Simulation summary

We ran LDA on Pb₃La₅ (P6₃/mcm) and found that its net magnetization is 0.00 μ_B/atom.
We ran r²SCAN+rVV10 on Bi₄Pb₅ (P2₁/m) and found that its net magnetization is 0.00 μ_B/atom.
We ran r2SCAN on orthorhombic palladium disulfide (Pbca) and found that its net magnetization is 0.00 μ_B/atom.
We ran r2SCAN on CuPdHf (P4/nmm) and found that its net magnetization is 0.00 μ_B/atom.
When MnGa14AlO24 (P1) is calculated with r2SCAN (remark: the magnetic order is undecided), the net magnetization is 0.10 μ_B/atom.
We ran r²SCAN+U on MoTaCa₂O₆ (P2₁/m) and found that its net magnetization is 0.00 μ_B/atom.
When TiMg₆O₈ (Fm3̄m) is calculated with r²SCAN+rVV10, the net magnetization is 0.00 μ_B/atom.
We ran r2SCAN on Ga₉Sb₈N (P1) and found that its net magnetization is 0.00 μ_B/atom.
We ran r2SCAN on IrSnO₄ (P2₁/c) and found that its net magnetization is 0.00 μ_B/atom.
When In₂CdAc (Pnma) is calculated with r2SCAN, the net magnetization is 0.00 μ_B/atom.
When D022 Pd₃V (I4/mmm) is calculated with r2SCAN, the net magnetization is 0.00 μ_B/atom.
We ran r2SCAN on In₃Zr₂Sc₃ (Immm) (remark: the magnetic order is undecided) and found that its net magnetization is 0.00 μ_B/atom.
We ran r2SCAN on Sr3Ru4O12 (I4/mmm) and found that its net magnetization is 0.53 μ_B/atom.
We ran HSEsol on Cd₃Mg₁₂CaTe₁₆ (I4̄3m) and found that its net magnetization is 0.00 μ_B/atom.
When MgCdSi2P4 (I-42m) is calculated with r2SCAN, the net magnetization is 0.00 μ_B/atom.
When La₂Ba₂Se₅ (Cmce) is calculated with r2SCAN, the net magnetization is 0.00 μ_B/atom.
We ran revTPSS on Heusler MgNi2In (Fm-3m) and found that its net magnetization is 0.00 μ_B/atom.
We ran r2SCAN on Zr₁₆ScBi₁₅O₅₆ (R3̄m) and found that its net magnetization is 0.00 μ_B/atom.
We ran HSE06 on cristobalite-like boron phosphate and found that its net magnetization is 0.00 μ_B/atom.
We ran r2SCAN on InNb₄C₂ (Cmcm) and found that its net magnetization is 0.00 μ_B/atom.
We ran HSE06 on Ga₇PdFe₈Te₈O₄₈ (C2) (remark: the magnetic order is undecided) and found that its net magnetization is 0.12 μ_B/atom.
We ran r2SCAN on InAu₅Cu₂ (P4/mmm) and found that its net magnetization is 0.00 μ_B/atom.
We ran r2SCAN on Zn₃Rb₂O₄ (C2/c) and found that its net magnetization is 0.00 μ_B/atom.
When BiZrMg (P4/nmm) is calculated with PBEsol, the net magnetization is 0.00 μ_B/atom.
We ran r2SCAN on ScCoAsO (P4/nmm) (remark: the magnetic order is undecided) and found that its net magnetization is 0.10 μ_B/atom.
We ran r²SCAN+rVV10 on Sr2Cr3As2O2 (I4/mmm) and found that its net magnetization is 0.00 μ_B/atom.
When InMg₂SbN₄ (Pc) is calculated with r2SCAN, the net magnetization is 0.00 μ_B/atom.
We ran r2SCAN on Nb3GaSi (Cmmm) and found that its net magnetization is 0.00 μ_B/atom.
We ran r2SCAN on KNa2CuO2 (I4/mmm) and found that its net magnetization is 0.00 μ_B/atom.
We ran HSE06 on ZnInGaO4 (P21/m) and found that its net magnetization is 0.00 μ_B/atom.
We ran r2SCAN on zirconium pentatelluride (Cmcm) and found that its net magnetization is 0.00 μ_B/atom.
We ran r²SCAN+rVV10 on La₄ON₂ (R3̄m) (remark: the magnetic order is undecided) and found that its net magnetization is 0.12 μ_B/atom.